trigonal Cd2 Se1 Te2 Zn1 (P3m1) | r²SCAN+rVV10 (remark: doubtful: it includes the strain energy of another functional's geometry) | formation energy: -0.6 eV/atom